Calculated properties

We ran PET-OMAD-S (machine-learned potential) on InAl5N6 [#157] and found that its bulk modulus B is 186 GPa.

When AgAu4Sn [#216] is calculated with MACE-MPA-0 (machine-learned potential), the bulk modulus B is 92 GPa.

We ran MACE-MPA-0 (machine-learned potential) on LuInSi2O7 [C2] and found that its bulk modulus B is 147 GPa.

When Zr3CoZn2 [#123] is calculated with PBEsol (remark: not the ground state; doubtful), the bulk modulus B is 131 GPa.

When InSb3SeTe5 [#6] is calculated with rVV10, the bulk modulus B is 34 GPa.

We ran PBEsol on Sr4PbTe5 [#87] and found that its bulk modulus B is 37 GPa.

When Sc2InN3 [#10] is calculated with r²SCAN, the bulk modulus B is 203 GPa.

When Ti6Ga2O [#225] is calculated with LDA, the bulk modulus B is 160 GPa.